Computed values

[r2SCAN meta-GGA] Si diffusion along the Σ19 (331)[1-10] symmetric tilt grain boundary in fcc Al (remark: this method missed its lab check): segregation energy from its most stable site in bulk Al (negative if bound) = -0.34 eV
[RPBE] interfacial diffusion of O along the Ti-terminated Al(111)–TiN(111) coincidence boundary, periodic interface cell with 13:12 surface cells, 16.1° between the lattices, TiN strain -1.7% × -1.7% (remark: the same calculation in r2SCAN missed its lab check; an idealized interface): segregation energy from its most stable site in bulk Al (negative if bound) = -0.41 eV